First-principles data

| crystal | space group | case | theory | remark | result |
|---|---|---|---|---|---|
| bare InAs(110) surface | - | reaction Ti(NMe2)4 → Ti(NMe2)3* + NMe2* (dissociative adsorption), 1.57 nm² cell | HSE06-D3(BJ)//r2SCAN+rVV10 | r2SCAN+rVV10 missed its lab check on barriers; a higher saddle may lie on the way; the saddle covers only a later part of the step; the saddle covers only part of the step | activation energy of the reverse reaction 0.16 eV |
| Na_1 on Ir(100) | - | - | transition-state theory on PBEsol with r2SCAN+rVV10's prefactor | the same calculation in r2SCAN+rVV10 missed its lab check on barriers | hop frequency per pathway in the easiest direction at 25 °C 1.1e+10 s⁻¹; hop frequency per pathway in the easiest direction at 100 °C 3.3e+10 s⁻¹; hop frequency per pathway in the easiest direction at 250 °C 1.1e+11 s⁻¹ |
| gas-phase ligand exchange Rh(hfac)(CO)2 + SiH2Cl2 → RhCl(CO)2 + SiH2ClOC(CF3)(CHC(CF3)(O)) | - | hfac: hexafluoroacetylacetonate | PBE0-D3(BJ)//ωB97X-D3(BJ) | not checked against measurements; the saddle lies below the separated products; a lower saddle may exist | singlet TS enthalpy relative to isolated reactants (T = 298 K) 90.7 kJ mol⁻¹ |
| amorphous HfO2 on amorphous Al2O3 | - | Al atom (bonded to 5 O at 1.84 to 1.93 Å; 4.0 Å from the defect's centre; 5.0 Å into the amorphous Al2O3 from the other interface) at interstitial H (charge +1; 4.9 Å into the amorphous Al2O3 from the interface) in a stack | HSE06 ΔSCF | atoms' shifts narrowly missed their lab check; one small model of the interface; the frozen core made Al's shifts 12% off in test molecules | Al 2p chemical shift relative to the same atom in the absence of the defect 0.73 eV |
| F loss from MoF6* to give MoF5* and F* on the Si-terminated (112) facet of tetragonal-phase MoSi2 already carrying 7.3 H adatoms per nm² | - | 1.24 nm² cell | harmonic transition-state theory on RPBE//rev-vdW-DF2 | the layer rearranges into a higher form than its reference, and a lower one may exist; a ligand has nearly left the adsorbed molecule; the surface itself rearranges; the saddle is mainly another motion than the bond's breaking; may be too fast, as any rise to the separated fragments isn't counted | log10 of the forward rate constant in s⁻¹ at 200 °C 7.4; log10 of the forward rate constant in s⁻¹ at 300 °C 8.3; log10 of the forward rate constant in s⁻¹ at 400 °C 8.9 |
| hydroxyl-terminated monoclinic HfO2(-111) with 2.3 terminal and 2.3 bridged OH per nm² | - | band of the rock of CH3 bonded to Si (the higher in wavenumber of 2 such; 3 modes per cell) at the reacting site after the step O-H* + SiMe3(NMe2) → O-SiMe3* + HNMe2, 1.3 nm² cell | DFT (PBEsol) | such values missed their lab check in r2SCAN+rVV10; the product may have lower forms | intensity-weighted mean harmonic frequency 818 cm⁻¹ |
| nickel monoaluminide (NiAl) | Pm-3m, #221 | vanadium diffusion via vacancies, on Ni's site, paired with a vacancy of Ni | PBEsol on r2SCAN geometries | not checked against measurements; an upper bound; activation energies built on it missed their lab check | migration barrier in all three dimensions 2.74 eV; highest transition-state energy among the impurity hops, referenced to the ground-state impurity–vacancy complex 2.28 eV |
| the reaction Cu(Me-amd)* → Cu* + Me-amd* on Al/Cu-terminated θ-CuAl2(101) | - | Me-amd: N,N'-dimethylacetamidinate | RPBE//rev-vdW-DF2 | this method puts whole depositions too far uphill | ΔE of reaction with adsorbates at infinite separation -0.03 eV |
| zirconium(IV) silicate (ZrSiO4) | I41/amd, #141 | migration of the indium interstitial, path: the lowest for long-range travel along one line, charge +3 | DFT (PBEsol) | not checked against measurements | diffusion barrier 0.21 eV |
| OH-terminated m-ZrO2(-111) (4.5 bridging OH nm⁻²) | - | C atom (bonded to 3 H and N; the lower in binding energy of 2 such) of intact adsorbed 1,3-dimethylimidazol-2-ylidene, coverage 0.75 per nm² | PBEsol ΔSCF on r2SCAN+rVV10 geometries | not checked against measurements; a bond of the surface opens | core-level C 1s binding-energy shift (relative to C bonded to 3 H and N in gaseous IMe) -0.89 eV |
| the W adatom on Si/W-terminated C11b WSi2(110) | - | ideal cut | RPBE + transition-state theory with r2SCAN vibrations | the same calculation in r2SCAN missed its lab check on pure metals' adatoms; its lowest form is W on Si's site plus Si adatom; this ideal face wouldn't be stable in equilibrium; may not be converged with the cell's size | log10(δD_s / cm³ s⁻¹) at 100 °C along [-110], stoichiometric crystal -59.8; log10(δD_s / cm³ s⁻¹) at 300 °C along [-110], stoichiometric crystal -42.3; log10(δD_s / cm³ s⁻¹) at 400 °C along [-110], stoichiometric crystal -37.4 |
| GaAlSb2 | P-4m2 | interstitial Fe, an ordered alloy | HSE06 hybrid DFT | a lower state may be missing; a further charge may be stable; this method missed its lab check | maximum stable charge state 1 e; lowest stable net charge 0.00 e |
| wurtzite AlN | P63mc | Y on Al's site next to interstitial N, charge +1, spin 1, about C1 symmetry, nucleus: Al with 5 N at 1.85 to 2.30 Å, 2.3 Å from the atom with the most spin | HSE06 hybrid DFT | the isotropic part lacks core polarization | smallest-magnitude principal value of the ²⁷Al hyperfine tensor 2.07 MHz; principal ²⁷Al hyperfine coupling of second-largest magnitude 2.35 MHz; largest-magnitude principal value of the ²⁷Al hyperfine tensor 8.97 MHz |
| Cl-terminated Si0.5Ge0.5(100)-(2×1) (one Cl per dimer atom) | - | O atom (in OH; bonded to H, and to Si of the surface) of reacted H2O2 (split into 2 × OH (on Si)), coverage 0.82 per nm² | r2SCAN ΔSCF on r2SCAN+rVV10 geometries | not checked against measurements; one random arrangement of the alloy; other products may be lower | chemical shift ΔEb of the O 1s photoelectron line, referred to O attached to H and a second O in gas-phase H2O2 -2.99 eV; ΔEB^IS(O 1s) with respect to O bound to H and O in gaseous H2O2 -0.28 eV; core-hole screening contribution to the O 1s binding-energy shift relative to O bonded to H and O in gaseous H2O2 -2.71 eV |
| InGaZnO4 (amorphous, surface OH: 6.9 nm⁻²) | - | band of the Ga-O stretch of OH bonded to Ga (one mode per cell) at the reacting site before the step O-Si(SiCl3)Cl2* + H2O → O-Si(SiCl3)Cl(OH)* + HCl (earlier: Si2Cl6 binds at O-H and loses Cl as HCl; SiCl3 = trichlorosilyl), 1.2 nm² cell | DFT (PBEsol) | not checked against measurements; one small patch, and a learned potential made the glass | out-of-plane IR intensity per cell 4.8 km/mol |
| cobalt metal (Co) | P63/mmc, #194 | decohesion at a (0001) layer of hafnium atoms substituting for cobalt, 4.78 Hf per nm² or 1 per 4 primitive cells of the plane, neutral cell, cut between atomic planes 1.98 Å apart, with Hf in the crystal before cleaving | DFT (PBEsol) | - | q_Bader(Hf) 1.27 e; closest Hf-Co contact 2.457 Å; local magnetic moment on Hf 0.40 Bohr magnetons; dilation normal to the plane of the sheet 0.23 Å |
| hydroxylated α-cristobalite SiO2(101) (single silanols, 4.9 OH/nm²) | - | band of the Si-O stretch of O bonded to Ge and Si (mixed with the Ge-O stretch of O bonded to Ge and Si; one mode per cell) at the reacting site after the step Ge-O-H* + HfCl4 → Ge-O-HfCl3* + HCl (earlier: GeCl4 binds at O-H and loses Cl as HCl, then H2O replaces the grafted group's Cl with OH, releasing HCl (three times)), 1.6 nm² cell | DFT (PBEsol) | the product may have lower forms | mean internuclear distance r of the bonds taking part in the stretch 1.629 Å |
| cubic yttrium(III) oxide | Ia-3, #206 | tin substituting for yttrium, on the Y site with 6 O neighbours at a mean 2.28 Å, net spin 1 μB at charge -2 and 0 μB at charge -3 | HSE06 hybrid DFT | one charge is never the lowest (negative U); such values missed their lab check | E(q = -2, Req of q = -3) − E(q = -2, Req of q = -2) 0.89 eV; Huang-Rhys parameter for charge state -2, from the relaxed geometry of charge state -3 23; effective phonon energy ħΩ in charge state -2, along the -2/-3 configuration coordinate 31 meV; E(q = -3, Req of q = -2) − E(q = -3, Req of q = -3) 0.89 eV; Huang-Rhys parameter for charge state -3, from the relaxed geometry of charge state -2 23; effective phonon energy ħΩ in charge state -3, along the -2/-3 configuration coordinate 31 meV |
| gas-phase dissociation S(OiPr)2 → S(OiPr) + OiPr | - | - | B2GP-PLYP-D3(BJ)//ωB97X-D3(BJ) | not checked against measurements | bond dissociation energy (BDE) at 0 K 2.72 eV |
| wurtzite GaN | P63mc | Mo on Ga's site, charge +1, spin 1, about C3v symmetry, nucleus: Ga with 4 N at 1.94 to 1.98 Å, 3.27 Å from the atom with the most spin, mean of 3 alike | HSE06 hybrid DFT | the isotropic part lacks core polarization | ⁶⁹Ga principal hyperfine coupling constant (smallest in magnitude) 29.8 MHz; ⁶⁹Ga principal hyperfine coupling constant (second largest in magnitude) 30.0 MHz; ⁶⁹Ga A-tensor eigenvalue of largest magnitude 36.3 MHz |
| elementary step Mo(CO)* → CO* + Mo* on an Mo/N-terminated β-Mo2N(001) slab | - | - | RPBE//rev-vdW-DF2 | an earlier saddle may be higher | Ea from the adsorbed reactant 0.21 eV |
| zinc-blende gallium monoarsenide | - | tantalum at an interstitial site, charge +2, spin 3/2, about Td symmetry, nucleus: As with 4 Ga at 2.48 to 2.54 Å and 1 Ta at 2.84 Å, 2.84 Å from the atom with the most spin, mean of 6 alike | HSE06 hybrid DFT | the isotropic part lacks core polarization; in a test radical the isotropic part was over 25% off the all-electron value | ⁷⁵As principal hyperfine coupling constant of smallest magnitude -11.5 MHz; ⁷⁵As hyperfine principal component A2 (ordered by magnitude) -17.6 MHz; ⁷⁵As hyperfine principal component Azz (largest in magnitude) 22.6 MHz |
| rutile tin(IV) oxide | - | platinum substituting for tin, net spin 1 μB at charge +1 and 0 μB at charge 0 | HISS | such values missed their lab check | emission FWHM at 0 K for electron capture in charge state +1 0.55 eV |
| antiferrodistortive strontium titanium oxide | - | aluminum–hydrogen defect pair (Al_Ti–H_i), charge +1, spin 1/2, about C1 symmetry, nucleus: Sr with 1 H at 2.44 Å and 11 O at 2.54 to 2.87 Å, 2.85 Å from the atom with the most spin | HSE06 hybrid DFT | some of the distortion may be the host's own; the isotropic part lacks core polarization | ⁸⁷Sr principal hyperfine coupling constant of smallest magnitude 4.41 MHz; intermediate-magnitude principal value of the ⁸⁷Sr hyperfine tensor 4.79 MHz; ⁸⁷Sr hyperfine principal component Azz (largest in magnitude) 5.72 MHz |
| elemental ruthenium (Ru) | P63/mmc, #194 | ordered alloy with Ta substituting for 1 of 16 Ru atoms, neutral Ru15Ta cell of symmetry P-6m2 | DFT (PBEsol) | - | mean a-axis lattice parameter in terms of the host cell 2.704 Å; mean c lattice constant per host cell 4.284 Å |
| ordered Sc0.125Al0.875N | Cm, #8 | molybdenum at an interstitial site, an ordered alloy | r2SCAN meta-GGA | - | Bader charge on Mo for defect charge state q = -1 -0.54 e |
| tetragonal ZrO2:Sc,V (P42/nmc, 6.25% Sc and 6.25% V relative to all cations) | - | stress-free, one quasi-random Zr28Sc2V2O64 cell | HSE06 on r2SCAN+rVV10 geometries | not checked against measurements | theoretical VBM–CBM gap (counting any defect levels) 3.99 eV |
| chd adsorbed on Mo(110) precovered with 10.7 CO per nm² | - | 1.12 nm² cell, chd: 1,3-cyclohexadiene | rev-vdW-DF2 | this method missed its lab check on clean surfaces | chemisorption or physisorption energy (negative if bound) -0.56 eV |
| a shorted capacitor of wurtzite Al0.67Sc0.33N (0001) between Mo(110) electrodes | - | 8 cation planes thick, ordered alloy with zigzag chains of the rarer cation, bcc Mo strained to fit the film, abrupt single-domain model, with Sc in place of all the outermost cations at its top interface, polarized away from the top interface, at the interface that the polarization points toward | r2SCAN+rVV10 | not checked against measurements | interface distance d from the film's terminal cations to the electrode's first atomic layer 2.59 Å; vertical buckling in the electrode's terminating layer at the interface 0.33 Å; area-normalized Bader charge of the adjacent half-electrode -3.32 e/nm²; average Bader charge of the film's outermost N atoms -2.21 e; Δz_max of the film's N beyond its outermost cations -0.42 Å |
| wurtzite-type ZnO with beryllium substituted on 25% of the cation sites | - | (0001) film at 0% biaxial strain, one quasi-random Zn36Be12O48 cell, lowest unconstrained path found for polarization reversal in 48 formula units | HSE06 on r2SCAN+rVV10 geometries | - | theoretical VBM–CBM gap (at the transition state) 3.25 eV |
| O-site vacancy in amorphous quaternary In–Al–Zn–O, In:Al:Zn = 3:1:2 | - | - | DD-PBE0 | a learned potential made the glass; not checked against measurements; some of its traps are shallow in r2SCAN, and may ionise in a larger cell | std. dev. of the charge-state transition level ε(+2/0) over sites 0.39 eV; spread (1σ) of the +2/0 defect transition level over sites, once any downhill hop has occurred in each charge state 0.37 eV; σ_sites of the +2/0 transition level, both charges at a single site 0.36 eV |
| gas-phase protolysis SiH(N(CH3)2)3 + HCOOH → SiH(N(CH3)2)2(OCHO) + HN(CH3)2 | - | - | ωB97M-V//ωB97X-D3(BJ) | - | Eckart tunneling coefficient of the highest-lying transition state at 100 °C 1; Eckart tunneling coefficient of the highest-lying transition state at 200 °C 1; Eckart tunneling coefficient of the highest-lying transition state at 300 °C 1; Eckart tunneling coefficient of the highest-lying transition state at 400 °C 1 |